First-principles data

[r2SCAN on r2SCAN+rVV10 geometries] clean Si(100)-p(2×2) with buckled dimers, intact adsorbed Ti(OMe)4, surface coverage 0.85 nm⁻²: vacuum level (VL) shift due to the adsorbate, referenced to the adsorbate-free surface = -1.32 eV
[DFT-r2SCAN] In₂O₃ (amorphous), In atom (bonded to 6 O; to 5 O without the defect; 2.49 Å from the defect) at interstitial H (charge -1; as a hydroxyl; nearest metals In at 2.2 Å, In at 2.4 Å, In at 2.5 Å, In at 3.0 Å and In at 3.4 Å) (remark: not checked against measurements; a learned potential made the glass; it may ionize in a larger cell; metals trap two of the electrons, and in HSE06 such forms are almost never as stable as charge +1; without the cell's charged background, about 0.2 eV higher per unit of positive charge; with the core hole its sign may differ): In 1s binding energy shift without final-state effects, relative to the In average in the defect-free film = -0.28 eV, initial-state indium 1s core-electron binding energy minus that of the same atom without the defect = -0.27 eV
[r2SCAN+rVV10] midpoint configuration between AbC AcB and AbC BaC in antiparallel-stacked bilayer PtSe₂, ε_biaxial = +2%, registry given bottom first, anions in caps (remark: not checked against measurements): total energy relative to the AbC AcB stacking = 28.46 meV per unit cell, vdW gap d_vdW (atomic plane to atomic plane) = 3.044 angstrom
[r2SCAN+rVV10] bare Mo(110), H2 adsorbed on a full inhibitor layer of (dimethylamino)trimethylsilane (bound by SiMe3(NMe2) → SiC5H14N* + ½ H2; 2.0 per nm²), 1.54 nm² cell (remark: this method missed its lab check on layers' densities and losses): molecular adsorption energy (negative if bound) = -0.23 eV
[DFT-r2SCAN] Ni at the Σ5 (210)[001] symmetric tilt grain boundary in fcc Ag, one solute atom per 0.75 nm² (remark: not checked against measurements): FS segregation energy with the solute staying at the site exposed by cleavage, substitutional site in bulk Ag as zero (negative = bound) = 0.36 eV
[DFT-HSE06] t-phase ZrO₂ (space group P42/nmc) with 3.12 cation% Mg and 3.12 cation% W, zero pressure, one Zr₃₀MgWO₆₄ SQS (remark: the same calculation in r2SCAN+rVV10 missed its lab check; the tetragonal cell is distorted, and is tetragonal only on average): ε_r^S (static, mean) = 57.4, ε_min^S (static, smallest principal value) = 19.4, second-largest principal static permittivity at constant strain = 72.8, maximum principal value of the clamped static dielectric tensor (constant strain) = 80.1
[PBE0-D3(BJ)/SMD//B3LYP-D4] cleavage of the Si–N bond by aqueous HF₂⁻ in the Si(CH₃)(NH₂)₂-NHSiH₃ cluster model of SiCN, extra explicit waters: 3, etchant: 1 M, mechanism: associative (remark: this method missed its lab check): Gibbs free energy of the product complex relative to the separated reactants at 25 °C = -6.2 kJ mol⁻¹
[transition-state theory on optB88-vdW//r2SCAN+rVV10] amorphous MoO₃ slab with a surface OH density of 4.1 per nm², modeling the native oxide on molybdenum, H2O adsorbed on a full inhibitor layer of aniline (bound by aniline + OH* → C6H6N* + H2O; 2.7 per nm²), 1.46 nm² surface unit cell (remark: r2SCAN+rVV10 missed its lab check on layers' densities and losses; one patch of a glass that a learned potential made): Arrhenius activation energy of molecular desorption at 250 °C = 0.42 eV, log10 of the molecular desorption rate constant in s⁻¹ at 150 °C = 11.4, log10 of the molecular desorption rate constant in s⁻¹ at 250 °C = 12.3, log10 of the molecular desorption rate constant in s⁻¹ at 350 °C = 13.0